DFT results

At the r2SCAN level, cubic scandium trialuminide [No. 221] (L1_2 structure, at 4 GPa hydrostatic pressure, uniaxial tension along [100], other stresses relaxed, stress and strain measured from the pressurized state) (remark: past the first instability in r2SCAN) shows a H(ε = 15%) − H(ε = 0) in tension of 177.4 meV atom⁻¹, a H(ε = 17.5%) − H(ε = 0) in tension of 224.2 meV atom⁻¹, a H(ε = 20%) − H(ε = 0) in tension of 273.2 meV atom⁻¹, a H(ε = 22.5%) − H(ε = 0) in tension of 324.7 meV atom⁻¹, a H(ε = 25%) − H(ε = 0) in tension of 378.1 meV atom⁻¹ and a H(ε = 27.5%) − H(ε = 0) in tension of 432.6 meV atom⁻¹.
According to r2SCAN, cubic aluminum arsenide [No. 216] (pulled along [111] under a steady isostatic pressure of 8 GPa, otherwise free to deform, stress and strain zeroed after pressurization) has a H(ε = 1%) − H(ε = 0) in tension of 1.0 meV atom⁻¹, a H(ε = 2.5%) − H(ε = 0) in tension of 6.4 meV atom⁻¹, a H(ε = 5%) − H(ε = 0) in tension of 25.2 meV atom⁻¹, a H(ε = 7.5%) − H(ε = 0) in tension of 56.1 meV atom⁻¹, a H(ε = 10%) − H(ε = 0) in tension of 98.3 meV atom⁻¹ and a H(ε = 12.5%) − H(ε = 0) in tension of 150.8 meV atom⁻¹.
At the r2SCAN level, cubic zirconium nitride [No. 225] (pulled along [100] under a steady isostatic pressure of 4 GPa, otherwise free to deform, stress and strain zeroed after pressurization) (remark: past the first instability in r2SCAN) shows a H(ε = 10%) − H(ε = 0) in tension of 138.4 meV atom⁻¹, a H(ε = 12.5%) − H(ε = 0) in tension of 197.1 meV atom⁻¹, a H(ε = 15%) − H(ε = 0) in tension of 255.8 meV atom⁻¹ and a H(ε = 17.5%) − H(ε = 0) in tension of 313.0 meV atom⁻¹.
At the r2SCAN level, hexagonal zinc oxide [No. 186] (wurtzite, [2-1-10] tension at a fixed hydrostatic pressure of 8 GPa, other stress components relaxed, stress and strain relative to the hydrostatic state) shows a H(ε = 1%) − H(ε = 0) in tension of 0.4 meV atom⁻¹, a H(ε = 2.5%) − H(ε = 0) in tension of 2.2 meV atom⁻¹, a H(ε = 5%) − H(ε = 0) in tension of 8.2 meV atom⁻¹, a H(ε = 7.5%) − H(ε = 0) in tension of 17.7 meV atom⁻¹, a H(ε = 10%) − H(ε = 0) in tension of 30.0 meV atom⁻¹ and a H(ε = 12.5%) − H(ε = 0) in tension of 44.4 meV atom⁻¹.